According to HSE06 on r2SCAN geometries, R3m-phase InGaZnO₄ doped on the In site at La/(La + In) = 25 at.% (3.1×10²¹ La atoms/cm³) (crystalline, Ga and Zn in distinct layers, ordered neutral dopants, lattice constants fixed at pristine r2SCAN values, SOC neglected) (remark: this method missed its lab check) has a computed change in the band gap on doping (between the host-like band edges) of 0.333 eV. According to HSE06 on r2SCAN geometries, SiGe:Sb (F-43m, N_Sb = 7.3×10²⁰ cm⁻³, 3.12% of Ge sites) (ordered alloy, periodic dopants in charge state q = 0, undoped lattice parameters from r2SCAN, w/o SOC) (remark: this method missed its lab check) has a computed change in the band gap on doping (between the host-like band edges) of -0.030 eV. According to HSE06 on r2SCAN geometries, Bi-doped Ge (Fd-3m, 3.4×10²⁰ cm⁻³, 0.781 at.% substitutional Bi) (periodic neutral impurities, r2SCAN lattice of the undoped host, spin-orbit coupling neglected, conduction band minimum taken at the L point) (remark: this method missed its lab check; the band edge that is followed isn't the host's outermost in this method) has a computed change in the band gap on doping (between the host-like band edges) of -0.037 eV. According to LAK on r2SCAN geometries, 4H-SiC (P63mc) with Sn on 6.25% of the Si sites (3.0×10²¹ cm⁻³) (periodic array of neutral dopants, site beside 4 C (hexagonal), at the undoped r2SCAN lattice, site symmetry 3m, no spin-orbit coupling) (remark: the same calculation in HSE06 missed its lab check; another form is close in energy, and other methods may prefer it; other states lie between the host-like edges) has a computed change in the band gap on doping (between the host-like band edges) of -0.113 eV. According to TASK on r2SCAN geometries, Ca-doped InGaZnO₄ (R3m, 6.25% of Zn sites, 7.7×10²⁰ cm⁻³) (crystalline, Ga and Zn in distinct layers, ordered neutral dopants, lattice constants fixed at pristine r2SCAN values, SOC neglected) (remark: the same calculation in HSE06 missed its lab check) has a computed change in the band gap on doping (between the host-like band edges) of 0.084 eV. At the LAK on r2SCAN geometries level, GaAs:Si (F-43m, N_Si = 6.9×10²⁰ cm⁻³, 3.12% of As sites) (neutral dopants in a periodic supercell, undoped r2SCAN lattice parameters, without SOC) (remark: the same calculation in HSE06 missed its lab check) shows a computed change in the band gap on doping (between the host-like band edges) of -0.028 eV. According to LAK on r2SCAN geometries, As-doped Si (Fd-3m, 7.7×10²⁰ cm⁻³, 1.56 at.% substitutional As) (neutral dopants in a periodic supercell, undoped r2SCAN lattice parameters, without SOC) (remark: the same calculation in HSE06 missed its lab check) has a computed change in the band gap on doping (between the host-like band edges) of -0.016 eV. At the HSE06 on r2SCAN geometries level, SiGe (F-43m) with a substitutional bismuth concentration of 1.5×10²¹ cm⁻³ (6.25% of the silicon sublattice) (ordered alloy, periodic dopants in charge state q = 0, undoped lattice parameters from r2SCAN, w/o SOC) (remark: this method missed its lab check) shows a computed change in the band gap on doping (between the host-like band edges) of -0.140 eV.